DFT results

| Formula | Symmetry | Case | Functional | Remark | Result |
|---|---|---|---|---|---|
| corundum (Al2O3) | - | substitutional niobium on the aluminum site, net spin 1 μB at charge +1 and 2 μB at charge 0 | DD-r²SCAN | such values missed their lab check | relaxation energy in charge state +1, from the equilibrium geometry of charge state 0 1.23 eV; Huang–Rhys factor S for relaxation in charge state +1 from the geometry of charge state 0 15; ħω_eff, charge state q = +1, along the +1/0 configuration coordinate 73 meV; relaxation energy in charge state 0, from the equilibrium geometry of charge state +1 1.27 eV; Huang–Rhys factor S for relaxation in charge state 0 from the geometry of charge state +1 16; ħω_eff, charge state q = 0, along the +1/0 configuration coordinate 71 meV |
| wurtzite AlN | #186 | substitutional technetium on the aluminum site, net spin 2 μB at charge +2 and 1 μB at charge +1 | HISS | such values missed their lab check | relaxation energy in charge state +2, from the equilibrium geometry of charge state +1 0.76 eV; Huang–Rhys factor S for relaxation in charge state +2 from the geometry of charge state +1 14; ħω_eff, charge state q = +2, along the +2/+1 configuration coordinate 47 meV; relaxation energy in charge state +1, from the equilibrium geometry of charge state +2 0.76 eV; Huang–Rhys factor S for relaxation in charge state +1 from the geometry of charge state +2 14; ħω_eff, charge state q = +1, along the +2/+1 configuration coordinate 46 meV |
| monoclinic ZrO2 | - | substitutional silver on the zirconium site, net spin 1 μB at charge +2 and 0 μB at charge +1, in a metastable form at charge +1 | DD-r²SCAN | the same atoms are lower as another defect; from an extrapolated curve; such values missed their lab check | relaxation energy in charge state +2, from the equilibrium geometry of charge state +1 1.11 eV; Huang–Rhys factor S for relaxation in charge state +2 from the geometry of charge state +1 27 |
| monoclinic HfO2 | P21/c | La on Hf's site next to interstitial Cu, net spin 1 μB at charge -1 and 0 μB at charge -2 | hybrid DFT (HSE06) | one charge is never the lowest (negative U); such values missed their lab check | relaxation energy in charge state -1, from the equilibrium geometry of charge state -2 1.01 eV; Huang–Rhys factor S for relaxation in charge state -1 from the geometry of charge state -2 28; ħω_eff, charge state q = -1, along the -1/-2 configuration coordinate 29 meV; relaxation energy in charge state -2, from the equilibrium geometry of charge state -1 0.96 eV; Huang–Rhys factor S for relaxation in charge state -2 from the geometry of charge state -1 26; ħω_eff, charge state q = -2, along the -1/-2 configuration coordinate 31 meV |
| zinc-blende SiC | - | substitutional fluorine on the carbon site, net spin 1 μB at charge +2 and 0 μB at charge +1 | DD-r²SCAN | such values missed their lab check | relaxation energy in charge state +2, from the equilibrium geometry of charge state +1 1.02 eV; relaxation energy in charge state +1, from the equilibrium geometry of charge state +2 0.55 eV |
| Ga1 In1 O4 Zn1 | #10 | defect pair of substitutional tungsten on the indium site and a vacant gallium site, with its cations ordered, on the In site with 6 O neighbours at a mean 2.19 Å, net spin 0 μB at charge 0 and 1 μB at charge -1, in a metastable form at charge 0 | HISS | the same atoms are lower as another defect; such values missed their lab check | relaxation energy in charge state 0, from the equilibrium geometry of charge state -1 1.22 eV; Huang–Rhys factor S for relaxation in charge state 0 from the geometry of charge state -1 36; ħω_eff, charge state q = 0, along the 0/-1 configuration coordinate 30 meV; relaxation energy in charge state -1, from the equilibrium geometry of charge state 0 1.23 eV; Huang–Rhys factor S for relaxation in charge state -1 from the geometry of charge state 0 38; ħω_eff, charge state q = -1, along the 0/-1 configuration coordinate 28 meV |
| wurtzite GaN | #186 | defect pair of substitutional beryllium on the gallium site and substitutional scandium on the gallium site, net spin 1 μB at charge 0 and 0 μB at charge -1 | DD-r²SCAN | from an extrapolated curve; such values missed their lab check | relaxation energy in charge state 0, from the equilibrium geometry of charge state -1 1.12 eV; Huang–Rhys factor S for relaxation in charge state 0 from the geometry of charge state -1 29 |
| ordered Hf0.5Zr0.5O2 | #7 | defect pair of substitutional gallium on the hafnium site and a vacant oxygen site, on the O site with 2 Hf + 1 Zr neighbours at a mean 2.11 Å, net spin 0 μB at charge -1 and 1 μB at charge -2 | DFT (r2SCAN) | such values missed their lab check | relaxation energy in charge state -1, from the equilibrium geometry of charge state -2 0.84 eV; Huang–Rhys factor S for relaxation in charge state -1 from the geometry of charge state -2 29; ħω_eff, charge state q = -1, along the -1/-2 configuration coordinate 21 meV; ħω_eff, charge state q = -2, along the -1/-2 configuration coordinate 19 meV |